Calculated properties

The (110) surface of tetragonal HfVAu4 (#123) (9.8 Å thick film) was studied in LDA (remark: doubtful: it includes the strain energy of another functional's geometry), where its surface energy equals 1.61 J/m2.
Within r2SCAN, triclinic InGa6Sb7 (#1) is found to have a lattice constant a of 4.381 Å, a lattice constant b of 9.785 Å and a lattice constant c of 10.73 Å.
Within BEEF-vdW, the (101) surface of tetragonal Co2Cu2Al (#139) (8.2 Å thick film) (remark: doubtful: it includes the strain energy of another functional's geometry) is found to have a surface energy of 1.89 J/m2.
monoclinic SrCa5SeTe5 (#8) was studied in PET-MAD-S 1.6+D3(BJ) (machine-learned potential), where its volume equals 31.5 Å³/atom.
Within r2SCAN, neutral antisite Ca on the Rb sublattice (Ca_Rb) in tetragonal Rb2CaMgBi2 (#115) (relative to the pure elements, supercell of 24 atoms) is found to have a formation energy of 0.89 eV.
A neutral Ga-site vacancy (V_Ga) (site 5 of 6) in monoclinic InGa6As7 (#8) (calculated in a cell of 42 atoms) was studied in HSE06 (remark: doubtful: the moment doesn't fit the electron count, so bands are partly filled on this k-mesh), where its calculated gap between filled and empty levels equals 0.000 eV, its net spin moment of the cell equals 0.500 μB and its largest spin moment on one atom equals 0.134 μB.
Within r2SCAN, Ag substituting for Fe in Fe3Ge (Pm-3m) (1 in 24) (remark: doubtful: it includes the strain energy of another functional's geometry) is found to have a substitution energy of 1.70 eV.
The (100) surface of orthorhombic Ag3AsS4 (#31) (3.9 Å thick film) was studied in HISS, where its calculated band gap equals 3.21 eV.